Relaxed structures from a DFT study of the aqueous cleavage of the Si-O bond of Si(OH)3-OSi(OH)3 (a cluster model of SiO2) by H3PO4; 3 further explicit waters

They can include metastable forms and fragments. Learned potentials proposed many of the starting structures.

The reactants' complex (15 H, 14 O, 1 P and 2 Si atoms, singlet), relaxed in B3LYP-D4 in a continuum of water:
32
pbc="F F F"
O -2.25 -1.815 1.31
Si -1.734 -1.849 -0.232
O -0.09 -1.952 -0.192
O -2.437 -3.088 -1.022
O -2.147 -0.517 -1.072
Si -1.896 1.091 -1.241
O -2.102 1.855 0.182
O -0.396 1.339 -1.839
O -2.937 1.725 -2.325
O 1.294 -0.666 1.625
P 0.529 0.466 2.413
O 1.202 1.821 2.1
O 0.921 0.291 3.936
O -0.944 0.404 2.166
O 3.139 0.078 -0.483
O 1.214 -0.785 -2.191
O 1.647 2.39 -0.29
H -1.857 -1.074 1.832
H 0.405 -1.656 -1.007
H -2.325 -3.99 -0.688
H -1.695 1.421 0.973
H 0.16 0.558 -2.1
H -3.877 1.78 -2.095
H 0.74 -1.192 0.961
H 1.352 2.076 1.082
H 0.503 -0.466 4.383
H 4.092 -0.101 -0.471
H 2.783 -0.258 0.363
H 2.043 -0.523 -1.718
H 1.48 -1.196 -3.028
H 2.317 1.697 -0.493
H 0.867 2.136 -0.838
